Computed values

crystal, symmetry, case, method, result
Ag₄RuY₅, P4/mmm, -, MACE-MPA-0 (machine-learned potential), lowest Γ-point phonon frequency excluding acoustic modes (imaginary reported as negative) 39.57 cm^-1
VMoSe₂Te₂, Pm, "isolated sheet, number of layers: 2", DFT (r2SCAN), DOS near EF (about ±0.2 eV) 0.307 states/eV per atom; electron spin polarization in an energy window around EF -57.72 %; largest single-site spin moment (m_max) 1.104 μ_B
HfAuN, Pmmn, -, r2SCAN+SOC, calculated bandgap 0.0 eV
HfScN(112̄0) surface, P3m1, 4.8 Å thick film, PET-MAD-S 1.6 (machine-learned potential), E_surf 2.0 J/m^2
MoRuNi, P21/m, "(010) surface, 8.4 Å film", DFT (PBEsol), calculated bandgap 0.0 eV
hexagonal BaBr2, P-62m, "(10-10) surface, 7.3 Å film", evGW0@r2SCAN, calculated Eg (direct) 7.989 eV
HfV₂MgO₆, R3, "neutral vanadium vacancy (site 1 of 2), 40-atom supercell", r2SCAN+D3(BJ)-ATM, net μ_spin per cell 11 μ_B; largest single-site spin moment (m_max) 1.593 μ_B
Cd₂OS(010) surface, Cm, 3.9 Å thick film, hybrid DFT (HSE06), electron affinity (EA) 3.7 eV